## the reaction Ru(EtCp)2(g) + 37 O3(g) → Ru(s) + 14 CO2(g) + 37 O2(g) + 9 H2O(g)
RPBE//rev-vdW-DF2 results
remark: this method missed its lab check, putting depositions too far uphill
electronic reaction energy: -129.84 eV
reaction free energy with each gas at 1 bar (200 °C): -144.52 eV
reaction free energy with each gas at 1 bar (300 °C): -147.71 eV
reaction free energy with each gas at 1 bar (400 °C): -150.82 eV